First-principles data

TASK on r2SCAN+rVV10 geometries predicts that (001)-oriented polar orthorhombic Hf0.5Zr0.5O2 (space group Pca2_1) between short-circuited (110)-oriented molybdenum electrodes (8 cation planes thick, ordered alloy, bcc Mo strained to fit the film, abrupt single-domain model, polarization counted from cubic fluorite, with Mo in place of all the outermost cations and 1 O added for each outermost cation at its top interface, polarized toward the top interface) (remark: not checked against measurements) has an out-of-plane electric field in the film (negative if it opposes the polarization) of 4.7 MV/cm. r2SCAN+rVV10//rev-vdW-DF2 predicts that the reaction Ni(CH2CHCH2)2* + O* → Ni(CH2CHCH2)* + CH2CHCH2O* on Ni(111) (remark: this method puts whole depositions too far uphill) has a reaction energy (each species adsorbed separately) of 0.48 eV. r2SCAN ΔSCF gives an O atom (neighbours Zn at 1.86 Å (which has 2 O), Zn at 2.01 Å (4 O), Zn at 2.01 Å (4 O), In at 2.15 Å (5 O); 3.23 Å from the defect) at interstitial H (charge -1; as H on metal; nearest metals Zn at 1.7 Å, Zn at 1.7 Å, Zn at 1.9 Å, Zn at 3.1 Å and Zn at 3.2 Å) in amorphous oxide of In and Zn in the atomic ratio 1:5 (remark: not checked against measurements; a learned potential made the glass; usually not the lowest form at this charge; without the cell's charged background, about 0.2 eV higher per unit of positive charge) a core-level O 1s binding-energy shift (relative to its element's mean in the defect-free film) of 0.50 eV. r2SCAN+rVV10 gives an unsupported (001) thin film of I41/amd anatase TiO2 with a thickness of 6 metal-atom layers (2×2 cell, with 3 NH3 taken up on each face per 57 Å² cell) (remark: not checked against measurements; sensitive to the arrangement of H) a change from the bulk in the spacing between cation layers 2 and 3 (counted from the face with the higher vacuum level) of 0.0 %, a change from the bulk in the spacing between cation layers 3 and 4 (counted from the face with the higher vacuum level) of 0.0 %, a change from the bulk in the spacing between cation layers 4 and 5 (counted from the face with the higher vacuum level) of 0.0 % and a change from the bulk in the spacing between cation layers 5 and 6 (counted from the face with the higher vacuum level) of -0.8 %. PBEsol ΔSCF on r2SCAN+rVV10 geometries predicts that a surface Si atom (bonded to H and 2 Si, and to Br of the adsorbate; 0.6 Å above the adsorbate-free surface's top heavy atom) beside reacted Br2 (split into 2 × Br (on Si)) on Si(111):H with a single H on every topmost Si atom (coverage 0.87 per nm²) (remark: its lab check passed, but had no case like this; other products may be lower) has a core-level Si 2p3/2 binding energy (from the vacuum level of the adsorbate-free surface, calibrated to one measured line) of 104.93 eV and a core-level Si 2p3/2 binding-energy shift (relative to the substrate's own line) of 0.81 eV. r2SCAN gives Rh interstitial migration in Ti (titanium) in P6_3/mmc (remark: this method missed its lab check) an energy of the highest saddle above the substitutional guest of 1.70 eV. G0W0@ωB97X-D3(BJ)//ωB97X-D3(BJ) gives gaseous cyclopentanone a binding energy of occupied level 13 (counted from the highest, with levels of like energy grouped) of 19.8 eV. HSE06 predicts that near-interfacial V_O with a neighboring 2 O → 2 N substitution in the a-SiO2/a-InGaZnO4 stack (model 2) (0.5 Å into the amorphous InGaZnO4 from interface 2) (remark: one site in one model; involves a charge at which two N have bonded as N2 or its anion; the defect moves or rebonds away from this site) has a net spin moment (charge state +6) of 0.00 μB.